Computed values

La2MnZnAs2S2 (P-4m2), +1% biaxial strain in the (100) plane, other dimensions held
functional: PBEsol
mean distance to the nearest neighbour: 2.663 Å
shortest distance from La to its first shell of neighbours: 2.748 Å
longest distance from La to its first shell of neighbours: 2.750 Å

CaCu2O2 (I41/amd), on the lattice of SrCu2O2
functional: r2SCAN
mean distance to the nearest neighbour: 1.980 Å
mean distance from the Ca site to its 6 nearest neighbours: 2.621 Å

PbGe9 (I-4m2, #119), +1% biaxial strain in (100), no Poisson relaxation
functional: r2SCAN
mean distance to the nearest neighbour: 2.511 Å
shortest distance from Pb to its first shell of neighbours: 2.685 Å
longest distance from Pb to its first shell of neighbours: 2.687 Å

chalcopyrite ZnSiP2 (I-42d), -2.4% biaxial strain in the (110) plane, other dimensions held
functional: HSE06
mean distance to the nearest neighbour: 2.245 Å
shortest distance from Zn to its first shell of neighbours: 2.330 Å
longest distance from Zn to its first shell of neighbours: 2.346 Å